Computed values

Ti3VC3 in Cmcm, neutral Ti vacancy (site 2 of 2), 28-atom cell, from the pure elements by r²SCAN+D3(BJ) -> energy of formation 7.4 eV
trigonal Sc6RhTe2 in P31m, No. 157, Sc_Te× center, 27-atom cell, from the pure elements by SevenNet-0 (machine-learned potential) -> energy of formation 2.4 eV
tetragonal Sr2RuCoSi2 in P-4m2, No. 115, v_Sr× center, 24-atom cell, from the pure elements by OFR2 (remark: doubtful: it includes the strain energy of another functional's geometry) -> energy of formation 2.4 eV
cubic MgYNiCu in F-43m, No. 216, v_Cu× center, 32-atom cell, from the pure elements by r2SCAN -> energy of formation 0.3 eV
Li2TlBiCl6 in R-3, neutral Tl interstitial, 30-atom cell, from the pure elements by AM05 (remark: doubtful: it includes the strain energy of another functional's geometry) -> energy of formation 0.8 eV
orthorhombic YbCu4Al8 in Immm, No. 71, Cu_Al× center (14-fold site), 26-atom cell, from the pure elements by PBEsol (remark: doubtful: it relaxed to a cell whose proportions differ from the given one's by over 8%) -> energy of formation -0.1 eV
monoclinic Rb2Ti6O13 in C2/m, No. 12, O_i× center, 42-atom cell, from the pure elements by PBEsol -> energy of formation 0.7 eV
tetragonal Sc3Ru2Ir in P4/mmm, No. 123, v_Ru× center, 24-atom cell, from the pure elements by PET-OMat-S (machine-learned potential) -> energy of formation 0.9 eV
tetragonal HfRh4NiZn2 in P4/mmm, No. 123, Zn_Rh× center, 32-atom cell, from the pure elements by r2SCAN -> energy of formation 0.8 eV
Ti4InGeC2 in P-6m2, neutral Ti vacancy (site 1 of 2), 32-atom cell, from the pure elements by HSE06 (remark: doubtful: it includes the strain energy of another functional's geometry) -> energy of formation 4.8 eV
rhombohedral Co4NiCu3 in R-3m, No. 166, Ni_Cu× center, 32-atom cell, from the pure elements by PBEsol -> energy of formation -0.2 eV
Sn2GeSi in Ama2, neutral Si-on-Ge antisite, 32-atom cell, from the pure elements by PBEsol -> energy of formation 0.2 eV